First-principles data

trigonal Be6OTe5 (P31m, #157) was studied in DFT-PBEsol, where its bulk elastic modulus equals 72 GPa. PbGeTe4 (I422) was studied in OFR2, where its calculated Eg equals 0.00 eV. Within DFT-PBEsol, tetragonal Ag2ScSn (P4/mmm, #123) is found to have a Debye temperature (elastic) of 261.0 K. Within DFT-r2SCAN, cubic NPtV3 (Pm-3m, #221) is found to have a density of states within about 0.2 eV of the Fermi energy of 0.882 states/eV per atom, a Voigt–Reuss–Hill shear modulus of 117.0 GPa, a modulus of elasticity (Hill average) of 306.5 GPa, an elastic modulus C11 of 438.7 GPa, an elastic modulus C12 of 183.0 GPa and an elastic modulus C44 of 110.3 GPa.